Simulation summary

DFT-r2SCAN gives Cd3W2N6 (I4/mmm) a volume per atom of 13 Å3/atom.

rMS-RPBEl gives AsOF (P21, no. 4) a mh* (harmonic average over directions) of 1.791 m_0.